Relaxed structures from a DFT study of these cases:
- an O vacancy with added 2 H near the interface of SiO2 on Si(001) (model 2)
- an O vacancy near the interface of SiO2 on Si(001) (model 2)

They can include metastable forms and reference structures, such as a clean host or a free molecule. Learned potentials proposed many of the starting structures, and made any amorphous part.

A periodic cell (H8O83Si167), relaxed in r2SCAN:
258
Lattice="12.1738 0 0 0 12.1738 0 0.0833 -0.0539 29.9199" pbc="T T T"
H 12.048 8.129 0.073
Si 9.057 6.974 0.397
Si 7.096 10.707 0.549
Si 4.134 5.21 0.652
Si 0.969 0.393 0.841
O 8.717 5.466 0.875
O 7.766 7.771 0.952
H 3.526 1.204 1.106
Si 10.11 2.978 1.115
O 3.822 6.743 1.073
Si 4.913 1.722 1.21
Si 0.06 4.098 1.25
Si 11.165 7.759 1.191
O 2.069 11.399 1.164
Si 10.959 11.625 1.306
O 2.973 9.067 1.893
Si 7.279 8.866 2.073
Si 6.167 0.024 2.204
Si 8.765 4.549 2.245
Si 1.154 2.322 2.319
Si 4.755 3.725 2.359
Si 3.528 7.618 2.424
Si 9.941 1.126 2.5
Si 12.066 6.051 2.512
Si 11.008 9.661 2.536
Si 2.528 10.537 2.474
Si 6.746 4.269 3.526
Si 7.934 0.656 3.639
Si 5.547 8.006 3.559
Si 4.367 11.478 3.62
Si 2.975 2.996 3.686
Si 1.801 6.665 3.74
Si 9.035 9.211 3.686
Si 10.268 5.452 3.845
Si 11.657 1.808 3.892
Si 0.658 10.222 3.869
Si 6.123 6.113 4.902
Si 3.682 1.149 4.976
Si 7.306 2.474 4.988
Si 2.396 4.82 5.066
Si 9.631 7.344 5.067
Si 4.91 9.714 5.055
Si 8.487 11.013 5.057
Si 10.966 3.646 5.174
Si 1.221 8.419 5.198
Si 0.052 12.107 5.153
Si 4.288 5.467 6.319
Si 1.898 0.562 6.43
Si 5.485 1.822 6.35
Si 9.102 3.024 6.433
Si 7.843 6.692 6.413
Si 11.492 7.879 6.448
Si 3.087 9.091 6.438
Si 6.692 10.355 6.421
Si 10.334 11.545 6.426
Si 0.613 4.261 6.494
Si 6.082 0.007 7.746
Si 4.871 3.646 7.72
Si 9.726 1.192 7.776
Si 1.241 2.392 7.78
Si 8.484 4.862 7.769
Si 12.132 6.078 7.824
Si 3.669 7.258 7.754
Si 7.262 8.519 7.772
Si 10.923 9.722 7.788
Si 2.466 10.919 7.792
Si 7.904 0.578 9.115
Si 11.571 1.774 9.123
Si 3.055 3.032 9.12
Si 6.671 4.239 9.128
Si 1.818 6.706 9.124
Si 5.449 7.906 9.135
Si 9.089 9.111 9.122
Si 0.601 10.328 9.12
Si 4.279 11.567 9.126
Si 10.303 5.45 9.153
Si 3.649 1.196 10.491
Si 7.267 2.382 10.466
Si 10.923 3.591 10.464
Si 2.421 4.867 10.457
Si 6.073 6.087 10.477
Si 9.701 7.306 10.48
Si 1.203 8.527 10.503
Si 4.849 9.745 10.486
Si 8.5 10.934 10.485
Si 12.169 12.126 10.51
Si 9.094 2.954 11.81
Si 0.578 4.243 11.782
Si 4.245 5.477 11.819
Si 7.885 6.72 11.841
Si 11.515 7.93 11.838
Si 6.67 10.356 11.834
Si 1.838 0.554 11.863
Si 5.461 1.786 11.863
Si 3.021 9.177 11.858
Si 10.333 11.492 11.86
Si 1.23 2.428 13.119
Si 8.466 4.819 13.082
Si 12.081 6.062 13.113
Si 3.648 7.329 13.14
Si 9.681 1.122 13.194
Si 4.872 3.649 13.17
Si 7.319 8.585 13.206
Si 6 12.114 13.247
Si 10.942 9.707 13.306
Si 2.401 10.932 13.334
Si 11.58 1.774 14.414
Si 1.745 6.737 14.363
Si 3.05 3.027 14.491
Si 6.706 4.263 14.515
Si 10.233 5.421 14.45
Si 5.484 7.954 14.498
Si 7.835 0.501 14.572
Si 9.1 9.143 14.688
Si 0.563 10.326 14.737
Si 4.229 11.501 14.733
Si 10.939 3.577 15.725
Si 2.487 4.976 15.658
Si 7.357 2.425 15.817
Si 6.303 6.195 15.806
Si 9.355 7.097 15.869
Si 12.125 0.118 15.973
Si 3.626 1.273 15.96
Si 1.085 8.338 15.963
Si 4.816 9.573 16.087
Si 8.45 10.963 16.125
O 7.819 6.644 16.428
Si 0.558 4.464 16.91
Si 4.15 6.042 16.99
Si 9.335 2.536 17.102
Si 10.083 0.225 17.194
Si 5.53 1.992 17.182
Si 11.418 7.267 17.154
Si 3.144 8.246 17.244
Si 1.743 0.879 17.328
Si 6.696 9.983 17.512
O 12.075 5.828 17.575
O 5.258 3.349 18.039
H 2.119 11.914 18.204
O 6.024 0.885 18.256
Si 1.372 2.972 18.476
O 9.152 3.272 18.567
Si 4.17 4.393 18.634
O 11.234 7.999 18.587
O 2.897 8.622 18.827
O 2.817 3.559 18.976
Si 6.004 11.634 19.006
O 9.897 10.155 19.182
O 6.114 7.15 19.343
Si 7.165 8.412 19.309
Si 10.486 11.65 19.364
O 8.719 7.885 19.467
Si 10.16 8.628 19.597
O 4.512 11.425 19.613
O 0.368 2.952 19.751
O 12.057 11.688 19.819
O 4.72 4.972 20.033
Si 8.833 3.221 20.151
O 7.069 11.69 20.233
Si 2.827 8.416 20.433
O 7.847 1.991 20.498
Si 5.231 6.422 20.519
H 6.861 9.187 20.535
O 9.649 0.122 20.594
O 8.068 4.56 20.628
O 2.311 0.139 20.771
O 3.949 7.338 20.892
O 1.337 7.975 20.872
Si 8.116 0.478 20.997
O 10.217 3.008 20.971
O 10.871 8.638 21.041
Si 3.614 11.344 20.953
Si 0.731 -0.013 21.133
Si 11.806 2.799 21.178
O 3.147 9.816 21.16
O 0.069 1.337 21.72
O 6.173 6.094 21.784
Si 12.149 7.932 21.751
O 11.704 6.396 21.913
Si 7.375 5.023 22.039
O 4.516 11.756 22.22
O 0.099 3.867 22.277
O 0.693 11.025 22.254
H 7.959 0.33 22.445
O 6.84 3.667 22.783
H 8.383 5.766 22.778
Si 11.993 5.267 23.023
O 0.183 8.678 23.184
O 5.315 1.599 23.597
Si 0.191 10.256 23.562
Si 4.784 0.082 23.729
O 1.182 5.727 23.757
O 10.879 10.808 23.876
Si 6.387 2.737 24.032
O 10.802 5.229 24.097
O 5.902 11.386 24.499
O 3.39 12.071 24.55
O 7.635 1.951 24.719
O 8.361 10.566 24.745
Si 9.44 4.57 24.771
O 1.209 10.54 24.796
O 5.738 6.315 24.897
O 6.455 8.853 24.886
O 3.357 5.214 25.017
O 10.04 3.033 25.096
O 5.581 3.681 25.067
Si 9.856 11.028 25.102
Si 1.764 5.343 25.194
Si 6.86 10.368 25.282
O 9.763 0.429 25.456
Si 4.882 5.063 25.465
Si 2.593 11.031 25.497
Si 9.029 1.867 25.562
O 1.151 3.893 25.61
Si 6.22 7.561 25.802
O 3.518 9.74 25.847
O 1.354 6.526 26.239
O 10.411 10.032 26.251
O 9.739 5.479 26.627
O 7.609 7.175 26.557
O 0.553 1.505 26.83
Si 1.438 2.879 26.842
O 2.975 2.384 26.867
O 5.066 7.894 26.893
O 6.766 10.535 26.916
O 2.265 11.703 26.929
H 10.609 5.601 27.034
O 8.659 2.144 27.117
O 4.893 5.136 27.086
Si 3.914 8.975 27.229
H 3.709 2.857 27.269
Si 8.421 6.113 27.446
O 12.162 8.463 27.544
Si 1.244 7.402 27.601
Si 11.237 9.817 27.61
Si 1.003 0.186 27.689
O 2.605 8.248 27.844
O 12.095 11.17 27.844
O 7.451 4.889 27.859
O 5.63 2.93 28.11
O 1.025 3.739 28.143
O 5.631 0.285 28.245
Si 5.905 4.527 28.176
O 4.558 10.02 28.3
Si 5.959 10.857 28.317
O 9.353 0.106 28.553
Si 8.904 1.662 28.618
O 9.1 6.868 28.691
O 1.048 6.304 28.794
O 10.117 9.75 28.804
Si 5.947 1.651 29.068
O 1.318 0.715 29.192
Si 1.355 4.775 29.322
O 9.928 2.624 29.422
O 7.524 1.738 29.458
O 5.534 5.153 29.612
Si 9.478 11.043 29.628
O 2.945 4.632 29.695

A periodic cell (H8O83Si167, charge +4), relaxed in r2SCAN:
258
Lattice="12.1738 0 0 0 12.1738 0 0.0833 -0.0539 29.9199" pbc="T T T"
H 12.132 8.181 0.054
Si 9.059 7.009 0.261
Si 7.025 10.749 0.632
Si 4.184 5.242 0.659
O 8.688 5.533 0.808
O 7.816 7.888 0.8
Si 0.943 0.409 0.896
Si 10.078 2.995 1.031
O 3.941 6.799 1.021
H 3.477 1.233 1.128
Si 0.072 4.031 1.127
Si 11.185 7.759 1.109
O 2.054 11.405 1.118
Si 4.865 1.75 1.223
Si 10.918 11.637 1.295
O 3.011 9.089 1.844
Si 7.311 8.852 2.045
Si 6.123 0.075 2.245
Si 8.768 4.593 2.168
Si 1.157 2.332 2.329
Si 4.755 3.754 2.368
Si 12.107 6.024 2.389
Si 3.577 7.645 2.384
Si 2.531 10.544 2.436
Si 9.918 1.165 2.466
Si 11.01 9.649 2.49
Si 6.773 4.282 3.499
Si 5.582 8.008 3.54
Si 7.934 0.677 3.636
Si 4.344 11.489 3.627
Si 2.98 3.014 3.694
Si 1.828 6.664 3.661
Si 9.056 9.198 3.659
Si 10.311 5.451 3.762
Si 0.664 10.222 3.826
Si 11.639 1.829 3.873
Si 6.157 6.121 4.886
Si 3.687 1.163 4.98
Si 7.326 2.498 4.981
Si 2.411 4.85 5.045
Si 9.68 7.333 5.025
Si 4.945 9.722 5.037
Si 8.511 11.015 5.028
Si 10.979 3.672 5.148
Si 1.247 8.414 5.145
Si 0.062 12.114 5.115
Si 5.505 1.835 6.339
Si 4.316 5.478 6.296
Si 1.901 0.57 6.414
Si 9.127 3.044 6.421
Si 7.892 6.694 6.386
Si 11.531 7.883 6.42
Si 3.112 9.089 6.402
Si 6.725 10.366 6.407
Si 10.357 11.551 6.404
Si 0.632 4.28 6.471
Si 6.115 0.02 7.732
Si 4.899 3.66 7.705
Si 3.707 7.268 7.734
Si 9.758 1.204 7.757
Si 1.262 2.409 7.76
Si 8.522 4.876 7.763
Si 12.167 6.092 7.811
Si 7.316 8.526 7.751
Si 10.962 9.728 7.767
Si 2.492 10.921 7.764
Si 7.939 0.59 9.105
Si 11.601 1.789 9.11
Si 3.083 3.045 9.1
Si 6.706 4.247 9.113
Si 10.344 5.464 9.148
Si 1.86 6.715 9.11
Si 5.499 7.907 9.11
Si 9.138 9.118 9.117
Si 0.639 10.333 9.109
Si 4.306 11.575 9.104
Si 2.466 4.879 10.447
Si 3.684 1.213 10.472
Si 7.309 2.395 10.46
Si 10.969 3.605 10.46
Si 6.123 6.092 10.463
Si 9.756 7.315 10.487
Si 1.249 8.531 10.496
Si 4.894 9.748 10.456
Si 8.549 10.949 10.477
Si 0.042 12.143 10.495
Si 9.141 2.967 11.806
Si 0.629 4.258 11.779
Si 4.298 5.483 11.806
Si 7.936 6.712 11.837
Si 3.078 9.181 11.84
Si 6.71 10.356 11.812
Si 1.879 0.583 11.857
Si 5.496 1.803 11.851
Si 11.577 7.93 11.854
Si 10.388 11.513 11.854
Si 1.288 2.462 13.134
Si 8.532 4.82 13.101
Si 12.147 6.056 13.142
Si 3.707 7.332 13.129
Si 9.752 1.149 13.197
Si 4.924 3.666 13.177
Si 7.361 8.58 13.183
Si 6.04 12.12 13.217
Si 11.004 9.729 13.297
Si 2.464 10.95 13.3
Si 11.642 1.827 14.446
Si 1.831 6.73 14.382
Si 7.88 0.503 14.528
Si 3.112 3.057 14.521
Si 6.764 4.267 14.531
Si 10.297 5.412 14.493
Si 5.536 7.949 14.499
Si 9.152 9.125 14.648
Si 0.649 10.35 14.709
Si 4.277 11.525 14.718
Si 2.563 4.989 15.741
Si 7.411 2.401 15.809
Si 11.014 3.603 15.838
Si 6.395 6.209 15.822
Si 9.423 7.114 15.867
Si 1.155 8.362 15.932
Si 0.081 0.147 15.952
Si 3.702 1.296 15.98
Si 8.499 10.949 16.049
Si 4.846 9.591 16.062
O 7.889 6.676 16.472
Si 0.626 4.561 17.022
Si 10.181 0.147 17.074
Si 9.379 2.424 17.091
Si 4.258 6.096 17.058
Si 11.488 7.348 17.129
Si 5.611 1.981 17.208
Si 3.18 8.284 17.233
Si 1.828 0.963 17.372
Si 6.726 10.047 17.462
O 12.132 5.932 17.684
O 5.38 3.341 18.127
H 2.182 12.039 18.309
O 6.057 0.941 18.394
O 11.288 8.228 18.503
Si 1.502 3.072 18.559
O 9.005 2.908 18.68
Si 4.306 4.398 18.665
O 2.901 8.649 18.836
Si 6.01 11.634 19.018
O 2.952 3.661 19.175
Si 7.244 8.519 19.228
Si 10.53 11.651 19.238
O 8.753 7.857 19.326
O 6.113 7.299 19.384
O 9.781 10.218 19.387
Si 10.149 8.66 19.53
O 4.544 11.405 19.696
O 12.067 11.63 19.805
O 0.501 3.027 19.875
Si 8.871 3.125 20.224
O 5.176 4.889 20.204
O 7.068 11.696 20.294
O 9.682 0.367 20.351
Si 2.789 8.408 20.407
H 7.055 9.245 20.51
O 7.877 4.36 20.624
Si 5.281 6.612 20.554
O 2.297 0.045 20.878
O 3.842 7.208 20.859
O 1.305 7.981 20.885
O 7.921 1.909 21.031
O 10.26 3.122 21.017
O 10.791 8.528 21.013
Si 3.627 11.277 21.011
Si 8.261 0.206 21.066
Si 0.701 12.071 21.143
Si 11.844 2.743 21.196
O 3.192 9.733 21.216
Si 6.47 4.629 21.363
H 7.207 2.285 21.605
O 12.188 1.262 21.713
Si 12.104 7.945 21.713
O 6.246 6.169 21.829
O 11.729 6.348 21.864
O 0.56 10.935 22.26
O 4.506 11.668 22.309
O 0.081 3.746 22.425
O 6.302 3.445 22.459
H 8.296 11.998 22.474
Si 12.109 5.234 22.9
O 12.207 8.612 23.195
Si 12.193 10.208 23.58
Si 4.644 -0.036 23.838
O 5.142 1.504 23.756
O 1.135 5.665 23.845
O 10.687 10.747 23.84
H 10.185 6.122 23.91
Si 6.069 2.771 23.995
O 10.729 5.325 24.025
O 7.539 2.362 24.569
O 3.19 12.04 24.56
O 5.745 11.346 24.683
O 5.244 3.83 24.847
O 1.008 10.507 24.828
O 8.198 10.497 24.825
O 5.191 6.423 24.905
O 6.272 8.803 24.956
O 10.014 3.065 25.138
Si 9.678 11.059 25.073
O 9.493 0.512 25.166
H 2.269 1.738 25.335
O 1.818 2.588 25.418
Si 1.445 5.557 25.407
Si 6.713 10.287 25.424
Si 8.842 1.945 25.493
Si 10.548 4.495 25.54
O 2.938 5.063 25.531
Si 4.568 5.096 25.583
Si 2.337 11.082 25.569
O 12.218 4.325 25.883
Si 5.936 7.522 25.862
O 3.251 9.861 26.083
O 1.041 6.859 26.186
O 10.329 10.239 26.289
O 9.617 5.445 26.388
O 7.357 6.936 26.43
Si 0.873 2.905 26.674
O 1.916 12.074 26.78
O 8.531 2.131 27.041
O 4.857 7.943 26.993
O 6.65 10.412 27.04
O 12.171 1.629 27.106
O 4.952 5.148 27.121
Si 8.333 6.015 27.349
Si 3.732 9.031 27.413
O 11.943 8.536 27.618
Si 1.024 7.51 27.718
Si 11.043 9.892 27.693
Si 0.724 0.292 27.814
O 7.479 4.73 27.809
O 1.488 3.748 27.862
O 5.581 2.865 28.037
O 2.409 8.291 27.991
O 11.986 11.172 27.998
O 5.567 0.251 28.246
Si 5.92 4.432 28.194
O 9.273 0.129 28.511
O 9.034 6.829 28.529
O 4.426 10.044 28.457
Si 5.871 10.829 28.455
Si 8.814 1.677 28.584
O 0.919 6.19 28.652
O 9.891 9.781 28.819
Si 5.862 1.629 29.07
O 1.248 0.809 29.232
Si 1.425 4.716 29.223
O 9.861 2.668 29.311
O 7.451 1.756 29.425
O 5.595 5.083 29.618
O 2.977 4.742 29.674
Si 9.346 11.112 29.674

A periodic cell (H8O83Si167, charge +4), relaxed in r2SCAN:
258
Lattice="12.1738 0 0 0 12.1738 0 0.0833 -0.0539 29.9199" pbc="T T T"
H 12.139 8.174 0.058
Si 9.068 6.992 0.245
Si 4.203 5.244 0.647
Si 7.042 10.736 0.614
O 8.689 5.526 0.816
O 7.826 7.881 0.782
Si 0.944 0.405 0.885
Si 10.089 2.992 1.049
O 3.973 6.801 1.024
H 3.473 1.229 1.119
Si 0.08 4.037 1.125
Si 11.185 7.752 1.104
O 2.058 11.403 1.114
Si 4.864 1.738 1.193
Si 10.927 11.632 1.301
O 3.015 9.087 1.843
Si 7.318 8.841 2.027
Si 6.128 0.068 2.222
Si 8.773 4.591 2.175
Si 1.158 2.33 2.321
Si 4.767 3.743 2.347
Si 12.107 6.024 2.391
Si 3.586 7.644 2.38
Si 2.534 10.542 2.43
Si 9.925 1.158 2.474
Si 11.014 9.64 2.489
Si 6.774 4.276 3.495
Si 5.589 8.008 3.536
Si 7.931 0.674 3.627
Si 4.35 11.49 3.616
Si 2.986 3.013 3.677
Si 1.831 6.663 3.654
Si 9.055 9.195 3.652
Si 10.313 5.453 3.766
Si 0.666 10.22 3.822
Si 11.647 1.828 3.874
Si 6.154 6.117 4.879
Si 3.688 1.164 4.969
Si 7.324 2.493 4.976
Si 2.413 4.848 5.034
Si 9.677 7.335 5.023
Si 4.946 9.723 5.029
Si 8.506 11.012 5.019
Si 10.979 3.67 5.146
Si 1.249 8.413 5.14
Si 0.064 12.112 5.113
Si 5.501 1.837 6.333
Si 4.312 5.481 6.29
Si 1.903 0.573 6.408
Si 9.123 3.044 6.415
Si 7.886 6.695 6.38
Si 11.529 7.885 6.414
Si 3.111 9.093 6.396
Si 6.722 10.368 6.403
Si 10.353 11.552 6.396
Si 0.633 4.281 6.464
Si 6.108 0.022 7.728
Si 4.892 3.663 7.7
Si 3.7 7.271 7.728
Si 7.308 8.527 7.746
Si 9.752 1.205 7.751
Si 1.259 2.411 7.754
Si 8.514 4.877 7.756
Si 12.161 6.093 7.804
Si 10.957 9.73 7.761
Si 2.489 10.924 7.76
Si 7.931 0.596 9.098
Si 11.595 1.794 9.103
Si 3.076 3.05 9.097
Si 6.696 4.254 9.108
Si 10.335 5.467 9.14
Si 1.852 6.719 9.103
Si 5.488 7.915 9.105
Si 9.132 9.121 9.11
Si 0.632 10.34 9.103
Si 4.299 11.581 9.103
Si 2.455 4.885 10.443
Si 3.673 1.219 10.471
Si 7.298 2.402 10.452
Si 10.957 3.611 10.454
Si 6.109 6.101 10.458
Si 9.745 7.317 10.482
Si 1.236 8.535 10.488
Si 4.884 9.754 10.456
Si 8.539 10.953 10.467
Si 0.031 12.149 10.49
Si 5.487 1.811 11.847
Si 9.126 2.975 11.8
Si 0.616 4.266 11.775
Si 4.285 5.492 11.805
Si 7.919 6.726 11.831
Si 11.564 7.936 11.849
Si 3.06 9.187 11.834
Si 6.701 10.369 11.808
Si 10.372 11.522 11.845
Si 1.865 0.591 11.855
Si 1.262 2.469 13.132
Si 8.512 4.833 13.088
Si 12.133 6.063 13.142
Si 3.69 7.342 13.13
Si 9.73 1.155 13.191
Si 4.91 3.674 13.172
Si 7.354 8.598 13.182
Si 6.035 12.134 13.216
Si 10.982 9.736 13.285
Si 2.442 10.953 13.294
Si 11.609 1.838 14.442
Si 1.812 6.753 14.391
Si 7.87 0.516 14.543
Si 3.096 3.055 14.509
Si 6.753 4.268 14.526
Si 10.268 5.435 14.478
Si 5.52 7.976 14.494
Si 9.138 9.15 14.656
Si 0.615 10.362 14.697
Si 4.264 11.526 14.697
Si 2.524 4.979 15.738
Si 7.396 2.416 15.828
Si 10.953 3.617 15.817
Si 6.406 6.229 15.788
Si 12.204 0.15 15.942
Si 9.415 7.136 15.863
Si 1.117 8.385 15.94
Si 3.669 1.278 15.954
Si 4.841 9.618 16.069
Si 8.486 10.968 16.076
O 7.88 6.692 16.463
Si 0.559 4.559 16.993
Si 4.251 6.207 16.98
Si 10.153 0.182 17.114
Si 9.345 2.47 17.148
Si 11.461 7.36 17.145
Si 5.564 1.981 17.176
Si 3.143 8.352 17.23
Si 1.792 0.933 17.336
Si 6.709 10.066 17.497
O 12.105 5.935 17.673
O 5.256 3.387 18.015
H 2.142 12.02 18.287
O 6.005 0.996 18.408
Si 4.084 4.403 18.373
Si 1.389 3.02 18.497
O 11.269 8.229 18.52
O 8.98 3.014 18.728
O 2.93 8.636 18.852
Si 5.992 11.682 19.025
O 2.839 3.668 19.077
Si 7.253 8.565 19.308
Si 10.524 11.671 19.272
O 8.748 7.885 19.367
O 9.777 10.235 19.39
O 6.163 7.313 19.575
Si 10.154 8.68 19.57
O 4.53 11.413 19.684
O 0.404 2.919 19.796
O 12.056 11.651 19.835
Si 8.893 3.201 20.287
O 7.052 11.76 20.292
O 9.669 0.387 20.377
O 5.298 4.927 20.407
Si 2.758 8.424 20.426
Si 5.208 6.583 20.594
H 7.091 9.33 20.567
O 7.938 4.455 20.773
O 2.294 0.055 20.858
O 3.794 7.197 20.915
O 1.273 8.029 20.863
O 7.909 1.967 21.032
O 10.793 8.567 21.042
Si 3.619 11.291 21.007
Si 8.242 0.26 21.08
O 10.272 3.127 21.07
Si 11.868 2.763 21.216
O 3.212 9.739 21.219
Si 0.703 12.092 21.17
Si 6.514 4.623 21.494
H 7.245 2.323 21.673
Si 12.09 7.922 21.74
O 12.205 1.28 21.75
O 11.752 6.343 21.827
O 6.193 6.22 22.102
O 0.197 3.81 22.325
O 0.6 10.951 22.282
O 4.506 11.688 22.292
H 8.249 12.066 22.492
O 6.358 3.455 22.573
Si 12.024 5.246 22.942
H 5.92 6.397 23.054
O 0.074 8.617 23.201
Si 12.22 10.202 23.587
O 5.217 1.451 23.782
O 1.149 5.691 23.798
O 10.718 10.753 23.839
Si 4.661 12.105 23.836
O 10.763 5.225 23.977
Si 6.12 2.717 24.085
O 7.591 2.337 24.629
O 5.738 11.248 24.641
O 3.212 12.03 24.56
O 5.327 6.35 24.794
O 1.023 10.507 24.844
O 8.224 10.501 24.774
O 5.236 3.766 24.889
O 6.364 8.739 24.907
Si 9.707 11.039 25.073
O 9.532 0.483 25.219
O 10.093 3.016 25.191
H 2.34 1.72 25.402
Si 10.593 4.517 25.407
Si 1.44 5.559 25.352
Si 6.757 10.243 25.382
Si 8.921 1.936 25.54
O 1.943 2.596 25.47
O 2.974 5.127 25.487
Si 4.586 5.077 25.559
Si 2.358 11.072 25.573
Si 6.023 7.471 25.831
O 0.133 4.329 25.872
O 3.28 9.843 26.055
O 1.073 6.859 26.168
O 10.323 10.181 26.282
O 9.679 5.371 26.402
O 7.414 6.882 26.42
Si 0.916 2.937 26.658
O 1.958 12.052 26.797
O 4.873 7.892 26.884
O 6.689 10.376 26.998
O 12.221 1.64 27.069
O 8.544 2.114 27.073
O 5.018 5.184 27.079
Si 8.418 5.953 27.322
Si 3.77 8.989 27.362
O 12.001 8.551 27.631
Si 1.06 7.495 27.689
Si 11.069 9.884 27.68
Si 0.74 0.304 27.79
O 7.516 4.704 27.812
O 1.515 3.727 27.895
O 5.586 2.868 28.015
O 2.463 8.253 27.966
O 11.976 11.198 27.954
O 5.597 0.23 28.211
Si 5.953 4.434 28.172
O 4.491 9.981 28.411
Si 5.912 10.805 28.414
O 9.277 0.118 28.531
O 9.066 6.796 28.52
Si 8.821 1.667 28.607
O 0.938 6.194 28.649
O 9.929 9.772 28.823
Si 5.865 1.618 29.036
O 1.242 0.803 29.226
Si 1.435 4.72 29.218
O 9.864 2.651 29.342
O 7.444 1.748 29.431
O 5.601 5.084 29.591
O 2.983 4.751 29.69
Si 9.37 11.094 29.675
